| Formula | Symmetry | Method | Unit-cell edge length a [angstrom] | c lattice constant [angstrom] |
|---|---|---|---|---|
| ordered GeS1.4Se0.6 | P3m1 | PBE+D3(BJ) | 3.465 | 29.19 |